Simulation summary

With DFT-r2SCAN, we obtain for Tb₅AsSe₅ [C2/m, no. 12] a density of 7.29 g/cm³, an energy relative to competing phases of -10 meV per atom and a Fermi-level density of states of 0.27 per eV per atom.

With DFT-r2SCAN, we obtain for Er₆BeS₅ [C2/m, no. 12] a r2SCAN plasma frequency of 3.67 eV, an electrical resistivity of a square nanowire 8 nm wide at 300 K (r2SCAN) of 53.1 μΩ cm, a phonon contribution to the electrical resistivity at 77 K (Ziman formula) of 4.22 μΩ cm, an electron transport lifetime τtr at 300 K (Drude model, r2SCAN) of 13.4 fs, a phonon-limited (1/ρ)(dρ/dT) at T = 300 K from r2SCAN of 0.380 % per K and a ρ_max/ρ_min over crystal directions in r2SCAN of 1.05.

With DFT-r2SCAN, we obtain for SmIrSb [Pnma, no. 62] a heat of formation of -1.01 eV per atom.

With DFT-r2SCAN, we obtain for GdNi₂ [Fd3̄m, no. 227] a compression modulus of 125 GPa.